When TaWV2C4 (space group P3m1) is calculated with GGA-PBEsol, the lowest optical phonon at the zone centre (negative if imaginary) is 96.69 cm⁻¹. We ran GGA-PBEsol on Ga2RuCa (space group P4/mmm) and found that its elastic constant C13 is 63.28 GPa, its elastic constant C33 is 136.6 GPa, its elastic constant C44 is 65.69 GPa, its Drude plasma energy (mean over directions) is 3.984 eV, its Drude plasma energy (in the basal plane) is 3.902 eV and its Drude plasma energy (along c) is 4.143 eV. We ran bond-order (force field) on Cd5Se3Te2 (space group R3m) (+0.75% uniaxial strain along [0001]) and found that its energy relative to the unstrained cell is 0.313 meV/atom and its uniaxial stress, positive in tension is 0.441 GPa. We ran GW (G₀W₀@HSE06) on CdZnTe2 (space group I-42d) and found that its calculated smallest direct gap is 2.148 eV. We ran SevenNet-l3i5 (machine-learned potential) on PbNa2GeSe4 (space group Cm) and found that its formation energy is -0.70 eV/atom. When RbCd4P2As (space group P4/mmm) is calculated with LDA, the lowest optical phonon at the zone centre (negative if imaginary) is 41.52 cm⁻¹. We ran HSE on CdZnBa4 (space group Cmmm) (-4.5% biaxial strain in the (001) plane, other dimensions held) and found that its density of states within about 0.2 eV of the Fermi level is 0.836 states/eV per atom, its energy relative to the unstrained cell is 22.71 meV/atom and its mean in-plane stress, positive in tension is -1.907 GPa. We ran GGA-PBEsol on TaMg3N3 (space group Cmcm) (+2% biaxial strain in the (100) plane, other dimensions held) and found that its energy relative to the unstrained cell is 6.504 meV/atom and its mean in-plane stress, positive in tension is 3.785 GPa. We ran r²SCAN on MoSrSe4 (space group I41/a) (remark: without LO-TO splitting) and found that its highest zone-center phonon frequency is 352 cm-1. We ran r²SCAN on L12 PdPt3 (on the lattice of Pt3Ag) and found that its lowest optical phonon at the zone centre (negative if imaginary) is 112.5 cm⁻¹, its electron-phonon coupling constant λ is 0.590 and its electrons' mean free path at 300 K is 5.023 nm. When BiLi4RbCsSb (space group Pmm2) (at 2 GPa) is calculated with PET-OMat-S (machine-learned potential), the volume is 28.8 Å³/atom. When hafnium trisulfide (space group P21/m) (-4.5% uniaxial strain along [010]) is calculated with PBEsol on HSE06 bands with spin–orbit coupling, the electron mobility at 300 K (mean over directions) is 100.3 cm²/(V s), the electron mobility at 300 K (along the stress) is 162.2 cm²/(V s), the electron mobility at 300 K (across the stress, on average) is 69.38 cm²/(V s), the hole mobility at 300 K (mean over directions) is 48.71 cm²/(V s), the hole mobility at 300 K (along the stress) is 107.0 cm²/(V s) and the hole mobility at 300 K (across the stress, on average) is 19.59 cm²/(V s).